* monoclinic GaZn₂Li₂Sb (Pm), neutral gallium on the antimony site (next to 6 Li and 5 Zn), 36 atoms per supercell: PBE+D3(BJ) DOS near EF (about ±0.4 eV) 0.239 states/eV per atom
* hexagonal SbNbS₄ (P6̄m2), tungsten replacing niobium, 1 in every 4 substituted: r2SCAN DOS near EF (about ±0.4 eV) 0.444 states/eV per atom
* orthorhombic SnAlCuO₄ (Imma): PBEsol (remark: doubtful) DOS near EF (about ±0.4 eV) 0.240 states/eV per atom, spin polarisation in the vicinity of the Fermi level -32.19 %
* L12 Au₃Pt: LDA (remark: doubtful) DOS near EF (about ±0.4 eV) 0.428 states/eV per atom